DFT results

Formula	Symmetry	Functional	Remark	Result
GeMoO₄	P2₁/c, no. 14	DFT-r2SCAN	the magnetic order is undecided	maximum local magnetic moment 0.26 μ_B; spontaneous magnetization 0.00 T; Fermi-level spin polarization magnitude 0.00 %; ferromagnetic stabilization energy relative to the lowest competing magnetic order -3 meV per magnetic atom
Sn₃CuFe₂Hf₃	P-62m, no. 189	DFT-PBEsol	-	maximum local magnetic moment 1.24 μ_B; spontaneous magnetization 0.00 T; Fermi-level spin polarization magnitude 0.00 %; ferromagnetic stabilization energy relative to the lowest competing magnetic order -30 meV per magnetic atom
Cu₄NiMn₄	I4/mmm, no. 139	DFT-r2SCAN	-	maximum local magnetic moment 3.76 μ_B; spontaneous magnetization 0.00 T; Fermi-level spin polarization magnitude 0.00 %; ferromagnetic stabilization energy relative to the lowest competing magnetic order -94.7 meV per magnetic atom
Zn₂Fe₅V₃	P4/mmm, no. 123	DFT-r2SCAN	the magnetic order is undecided	maximum local magnetic moment 2.76 μ_B; spontaneous magnetization 0.82 T; Fermi-level spin polarization magnitude 6 %